Simulation summary

Crystal	Symmetry	System	Theory	Bulk modulus B [GPa]
CdScPS	R3m	on the lattice of CdInPS	PET-OMAD-S (machine-learned potential)	63
LiLa2AuO2S2	P-4m2	-	DFT-PBEsol	82
WGe2	P6_222	-	DFT-r2SCAN	188
Ti2ZnGa	P4/mmm	-	DFT-PBEsol	127